Formula, Space group, System, Functional, Remark, Result
CaF2, "Fm-3m, no. 225", "F vacancy next to H in an interstitial position (V_F–H_i), charge 0, atom: F with 4 Ca at 2.35 to 2.36 Å, 2.7 Å from the defect", PBEsol ΔSCF on r2SCAN geometries, "such values missed their lab check, which had only other elements; the H fills the vacancy", F 1s core-level shift relative to the perfect crystal -0.03 eV
bare Ru(0001), -, "C atom (in C10H24N3W; bonded to N and 3 C; one of 2 alike) of reacted W(NtBu)2(NMe2)2 (split into C10H24N3W (on Ru) and C2H6N (on Ru)), coverage 0.63 per nm²", RPBE ΔSCF on r2SCAN+rVV10 geometries, "its lab check passed, but had no case like this; other products may be lower", "C 1s BE (vs. EF, one-point calibration to experiment) 285.89 eV"
a single Ru adatom on bare β-Mo2N(001), -, -, r2SCAN+rVV10, this method missed its lab check on barriers; the slab's magnetism may be an artefact, lowest hopping diffusion barrier 0.848 eV
Co-doped Σ5 (210)[001] symmetric tilt grain boundary in fcc Rh, -, "on Rh sites, solute coverage 1.24 atoms/nm²", PBEsol + Landauer transport, the same calculation in r2SCAN missed its lab check on pure metals' clean boundaries; what a magnetic solute adds depends strongly on the functional; may not be converged, "specific resistance, ↑ spin channel only 0.703 fΩ m²; spin-down channel area-specific resistance 0.681 fΩ m²"
hydroxylated α-Al2O3(0001) surface with 15.3 bridging OH groups per nm², -, "C atom (in C7H9Ru; bonded to 3 C and Ru) of the adsorbed product of the step O-H* + Ru(EtCp)2 → O-Ru(EtCp)* + EtCpH, adsorption density 0.73 nm⁻²", r2SCAN ΔSCF on r2SCAN+rVV10 geometries, not checked against measurements; the product may have lower forms, core-level C 1s binding-energy shift (relative to C bonded to 3 C and Ru in gaseous Ru(EtCp)2) -1.10 eV; initial-state part of the C 1s shift (relative to C bonded to 3 C and Ru in gaseous Ru(EtCp)2) -0.53 eV; final-state (screening) part of the C 1s shift (relative to C bonded to 3 C and Ru in gaseous Ru(EtCp)2) -0.57 eV
gas-phase dissociative electron attachment e⁻ + NiCl2(NHMe2) → NiCl2⁻ + HNMe2, -, -, B2GP-PLYP-D3(BJ)//ωB97X-D3(BJ), not checked against measurements, reaction threshold energy from thermochemistry at 0 K -1.93 eV
monoclinic HfO2, -, "Si at the Hf position next to Zr at the Hf position (Si_Hf–Zr_Hf), charge 0, C1 symmetry, local vibrational mode: the 2nd highest of 2, mainly a stretch of O-Si", DFT (r2SCAN), "its lab check passed, but had no case like this; the structure may be metastable in r2SCAN; may lie within the host's longitudinal optical band", change in harmonic wavenumber when the defect's silicon-28 atom is replaced by silicon-30 -6.9 cm-1; change in harmonic vibrational frequency on ¹⁸O labelling of one ¹⁶O lying 1.66 Å from the Si of the defect -26.3 cm-1
single Ta atom adsorbed on bare Si(100) in the p(2×2) asymmetric-dimer reconstruction, -, -, r2SCAN+rVV10, -, "nearest-neighbour distance to Si at the saddle point for the most facile hop 2.44 angstrom; Δz from the clean surface's topmost atom, at the saddle point of the hop with the lowest activation energy 1.06 angstrom; Bader charge at the saddle point of the lowest-barrier hop 0.66 e; magnitude of the adatom's Hirshfeld magnetic moment (spin only) at the easiest hop's transition state 1.72 μB"
hydrogen interstitial near the heterointerface of an amorphous Al2O3 film on amorphous SiO2, -, "on the a-Al2O3 side, 2.5 Å from interface 2, bonds: 1 O at charge +1, 2 Al at charge -1", hybrid DFT (HSE06), one site in one model; its depth differs with its charge; this method missed its lab check, "Et − Ev (+1/-1), a-Al2O3 3.64 eV; E_CBM(a-Al2O3) − ε(+1/-1) 1.80 eV; Et − Ev (+1/-1), a-SiO2 4.12 eV; E_CBM(a-SiO2) − ε(+1/-1) 3.35 eV"
bare Cu(111) surface, -, "reaction Hf(OtBu)4 → Hf(OtBu)3* + OtBu* (Hf(OtBu)4 = tetrakis(tert-butoxo)hafnium) at a full inhibitor layer of butanethiol (bound by BuSH → C4H9S* + ½ H2; 6.1 per nm²), 1.48 nm² supercell, gas pressure 10 Pa", transition-state theory on optB88-vdW//r2SCAN+rVV10, "not checked against measurements; a higher saddle may lie on the way; a surface atom is drawn up, over an unknown barrier; an inhibitor lifts off the surface, over an unknown barrier; an unconfirmed saddle; includes a rearrangement of the surface; the inhibitors move aside, over an unknown barrier; with estimated vibrations", "Arrhenius activation energy of the reaction from the adsorbed state at 250 °C 2.04 eV; log k (base 10, k in s⁻¹) for the surface reaction from the adsorbed state at 250 °C -7.0; log10 of forward reaction events per site per second at 250 °C, disregarding the reverse reaction -16.2"
Ga-Zn-O in the amorphous phase (Ga:Zn at. ratio 1:1), -, "O atom (bonded to 2 Ga and 1 Zn; 3.23 Å from the defect) at an O vacancy (charge 0; the missing O was bonded to 1 Ga and 3 Zn; nearest metals Zn at 1.5 Å, Ga at 1.7 Å, Zn at 1.8 Å, Zn at 2.5 Å and Ga at 3.3 Å)", LAK on r2SCAN geometries, such values missed their lab check; a learned potential made the glass, ¹⁷O quadrupolar coupling constant C_Q 4.89 MHz
GeCl4 adsorbate on the clean (110) surface of molybdenum, -, "coverage 0.89 per nm², reacted: split into Ge (on Mo) and 4 × Cl (on Mo), 4 Ge-Cl bonds opened", rev-vdW-DF2, the same calculation in r2SCAN+rVV10 missed its lab check, energy change on reactive adsorption of the gas-phase molecule (negative if exothermic) -8.32 eV
"P42/nmc tetragonal HfO2, Gd on 6.25% of cation sites, compensating O vacancies on 1.56% of O sites", -, "-2% biaxial strain relative to the polar phase's (111) plane, lowest-energy orientation for this phase, one Hf30Gd2O63 SQS cell", r2SCAN+rVV10, "not checked against measurements; the tetragonal cell is distorted, and is tetragonal only on average", "pseudocubic lattice parameter, shortest axis 5.073 angstrom; intermediate edge length of the pseudocubic cell 5.093 angstrom; longest edge of the pseudocubic cell 5.213 angstrom"
interstitial H in amorphous In-Zn oxide (In:Zn = 1:1), -, "charge -1, with H bonded to Zn at 1.70 Å, Zn at 1.83 Å, and 2.60 Å from the nearest O", DFT (r2SCAN), a learned potential made the glass; this method's wavenumbers just missed their lab check, maximum harmonic vibrational wavenumber of H 1305 cm-1; Bader charge of H -0.45 e
the aqueous equilibrium [Zn(HO2)(H2O)5]⁺ + HO2⁻ ⇌ [Zn(HO2)2(H2O)3] + 2 H2O, -, "ligand, in any protonation state: peroxide", LC-ωPBE-D3(BJ)/SMD//B3LYP-D4 with no outer waters, the same calculation in ωB97M-V/SMD missed its lab check; the method's mean absolute error on like measurements is 8.8 log units, log stability constant (log₁₀ K) at 25 °C 10.4
Al3Os2, "I4/mmm, no. 139", O substituting for Os in an off-center position, PBEsol + defect scattering theory, not checked against measurements; spin-orbit coupling would change it, direction-averaged residual resistivity per atomic percent in the dilute limit 47.3 μΩ cm per at.%
isolated neutral In–Sb atom pair, -, "energies in the center-of-mass system, classical scattering by the repulsive branch of the lowest state identified", scalar-relativistic CCSD(T), not checked against measurements, σm at 100 eV 5.44 Å²
gaseous RhBr2⁻, -, "triplet, anion of: rhodium dibromide", ωB97X-D3(BJ), -, zero-point vibrational energy (ZPVE) 0.034 eV
CHOH* dissociation to COH* + H* on Si-terminated PtSi(011) (cell axes ordered b < a < c), -, -, rev-vdW-DF2, not checked against measurements; the surface itself rearranges, "surface reaction energy ΔE, each adsorbate in its own cell 0.38 eV"
gas-phase reaction Nb(OEt)5 → NbH(OEt)4 + MeCHO, -, -, ωB97M-V//PBE0-D3(BJ), not checked against measurements; the saddle lies below the separated products, one-step enthalpy of the transition state relative to the reactants at 298 K 162.9 kJ mol⁻¹; activation Gibbs energy ΔG‡ at 298 K and 1 bar for a single step 165 kJ mol⁻¹; activation Gibbs energy ΔG‡ at 500 K and 1 bar for a single step 165 kJ mol⁻¹; activation Gibbs energy ΔG‡ at 700 K and 1 bar for a single step 165 kJ mol⁻¹
2H-WS2 (space group P63/mmc) with Ta replacing 3.12% of the W atoms (5.7×10²⁰ cm⁻³), -, "neutral dopants periodically arranged in the layered bulk, cell fixed to the undoped r2SCAN+rVV10 one, spin-orbit interaction omitted", HSE06 on r2SCAN+rVV10 geometries, this method missed its lab check, theoretical doped-minus-undoped band gap difference using the host-like band edges -0.088 eV
BaI(g) + e⁻ → Ba(g) + I⁻(g), -, -, B2GP-PLYP-D3(BJ)//ωB97X-D3(BJ), not checked against measurements; the neutral has a lower form, reaction threshold energy from thermochemistry at 0 K 0.58 eV
the gas-phase reaction Fe(OAc)2 → Fe(OAc) + OAc, -, -, ωB97M-V//PBE0-D3(BJ), not checked against measurements; the functionals disagree widely; a ground state's spin is unsure, bond dissociation enthalpy at 298 K 493.5 kJ mol⁻¹; reaction Gibbs free energy at 298 K and 1 bar 440 kJ mol⁻¹; reaction Gibbs free energy at 500 K and 1 bar 402 kJ mol⁻¹; reaction Gibbs free energy at 700 K and 1 bar 364 kJ mol⁻¹
InGaZnO4 quenched into the amorphous state at 270 K ps⁻¹, -, "Zn atom (bonded to 4 O; to 5 O without the defect; 3.60 Å from the defect) at an O vacancy (charge +2; the missing O was bonded to 1 Ga and 2 Zn; nearest metals Zn at 2.2 Å, Zn at 2.4 Å, Ga at 2.5 Å, Ga at 2.7 Å and Ga at 2.7 Å)", DFT (r2SCAN), such values missed their lab check; a learned potential made the glass; includes a lasting rearrangement of the glass, ⁶⁷Zn quadrupole coupling C_Q (eQV_zz/h) -15.4 MHz; η (EFG) 0.28